Rh₂Ga₂Sn [#164] was studied in r2SCAN, where its ΔH_f equals -0.47 eV/atom.
NbRhAl₂ [#123] was studied in LDA (remark: doubtful), where its average v_F equals 4.948 10⁵ m/s.
Within LDA (VWN), RaGa₂H₆ [#160] is found to have a calculated minimum direct energy gap of 2.348 eV.
Rb₄H₄TeSSe₂ [#8] (on the lattice of Cs4H4TeSSe2) was studied in HSE12s, where its calculated E_gap equals 3.34 eV.
K₂Li₂SnTe₄ [#42] (+3.6% biaxial strain in the (001) plane) was studied in HISS, where its calculated minimum direct energy gap equals 2.337 eV.
SrPdF₆ [#225] was studied in r2SCAN (remark: doubtful), where its effective mass of electrons equals 1.73 m_0.
Within LDA, InS [R-3m] (-3% biaxial strain in the (0001) plane, other dimensions held) is found to have an E_strain of 16.25 meV atom⁻¹ and an average of the two in-plane principal stresses (tension taken as positive) of -3.680 GPa.
Within HSE06, SrCu₂Te₂ [#164] is found to have a lowest optical phonon frequency at Γ (imaginary shown as negative) of 41.54 cm-1.
NiAs-type BaO [P63/mmc] (+2.4% uniaxial strain along [1-100]) was studied in r2SCAN, where its average volume per atom equals 20.7 Å^3/atom.
BaMn₂Bi₂ [#164] was studied in HSE06 (remark: not the ground state), where its lowest optical phonon frequency at Γ (imaginary shown as negative) equals 44.77 cm-1.
fergusonite lanthanum orthoniobate [#15] (-1% biaxial strain in the (010) plane) was studied in r2SCAN, where its E_strain equals 2.275 meV atom⁻¹ and its average of the two in-plane principal stresses (tension taken as positive) equals -2.632 GPa.
Within r2SCAN, Na₄H₂ClBr [#10] (at 6 GPa) (remark: without LO-TO splitting) is found to have a highest phonon wavenumber at q = 0 (without LO–TO splitting) of 843 cm-1.